Computed values

Task: estimate the r²SCAN result for Tc2WHf in No. 225.
Answer: heat of formation -0.38 eV per atom

Task: estimate the HSE06 result for PbP7 in No. 14.
Answer: calculated band-gap energy 1.34 eV

Q: What does r²SCAN give for ScSi3 in No. 63?
A: The magnetic moment per atom is 0.00 μB per atom.

Task: estimate the r²SCAN result for the (0 0 1) face of CuCsO in No. 139.
Answer: E_surf 0.26 J m⁻²

Q: What does r²SCAN give for the (10-12) surface of TiNbGa in P63/mmc?
A: The electron work function is 4.23 eV.

Task: estimate the r²SCAN result for SnSbTe2 in No. 166 (no spin).
Answer: density 6.23 g/cm³, atomization energy per atom 2.70 eV per atom and D(E_F) 0.241 per eV per atom

Q: What does r2SCAN+rVV10 give for RhSbTe in No. 198?
A: The K_0 is 119 GPa.

Task: estimate the r2SCAN+rVV10 result for ilmenite-type SnTiO3.
Answer: density 4.69 g/cm³, formation energy ΔE_cp relative to the most competing phases 24 meV atom⁻¹ and atomization energy per atom 5.95 eV per atom

Task: estimate the r²SCAN result for a neutral N vacancy in La6BO6N3 in Cmcm (N-rich).
Answer: energy of formation 3.03 eV

Task: estimate the rev-vdW-DF2 result for YCCl in No. 12.
Answer: calculated band-gap energy 0.00 eV
Experiment gives it a band gap of 0 eV (a metal, no gap).

Task: estimate the r2SCAN+rVV10 result for the (0 1 -1) face of Ba3Te4O11 in No. 2.
Answer: E_surf 0.46 J m⁻²

Q: What does r2SCAN+rVV10 give for Bi5InZn2 in No. 8 (remark: with spin-orbit coupling)?
A: The formation energy ΔE_cp relative to the most competing phases is 122 meV atom⁻¹.

Task: estimate the r²SCAN result for AlPt3U2 in No. 194.
Answer: heat of formation -0.94 eV per atom

Task: estimate the r²SCAN result for Y3Rh2In3 in P-62m.
Answer: K_0 85 GPa

Task: estimate the r²SCAN result for high-pressure clinoenstatite (MgSiO3).
Answer: K_0 121 GPa
Experimentally, it has a bulk modulus of 106.4 GPa (high-pressure clinoenstatite, 300 K, isothermal, uncertainty 17 GPa).

Task: estimate the r²SCAN result for CaGa2B2O7 in Cmcm.
Answer: K_0 97 GPa

Q: What does r²SCAN give for BeSr2Si2O7 in No. 113?
A: The average volume per atom is 12.5 Å³ per atom.

Q: What does r2SCANh give for Ga28Al3SbO48 in P1?
A: The density is 5.79 g/cm³ and the formation energy ΔE_cp relative to the most competing phases is 34 meV atom⁻¹.

Q: What does HISS give for Au7PS6 in No. 198?
A: The calculated HISS band gap is 2.84 eV and the calculated difference between the lowest direct and fundamental band gaps (E_dir − E_g) in HISS is 0.00 eV.

Q: What does the study of a defect in HSE06 (with r2SCAN+rVV10's lattice and size correction) give for a Ga-for-Cd substitution in ordered Mg0.125Cd0.875Te in No. 216?
A: The depth of the defect donor level from the conduction band edge (HSE06 hybrid functional) is 0.03 eV and the HSE06 ionization energy of the deepest defect level, measured from the nearer band edge is 0.03 eV.

Task: estimate the RPA, on RPBE's structures result for the (11-1) surface of TiNb2C2 in C2/c (sites: 1).
Answer: E_ads(Cl) from the RPA -2.99 eV

Task: estimate the r²SCAN result for a neutral Al vacancy in ordered Ga0.25Al0.75N in No. 6 (Al-rich).
Answer: energy of formation 9.49 eV

Q: What does r²SCAN give for WBa3N4 in No. 61?
A: The density is 6.24 g/cm³, the formation energy ΔE_cp relative to the most competing phases is -193 meV atom⁻¹ and the atomization energy per atom is 5.29 eV per atom.

Q: What does r2SCAN+rVV10 give for the (0 0 1) face of güggenite (MgCu2O3)?
A: The ionization potential (IP) is 3.69 eV.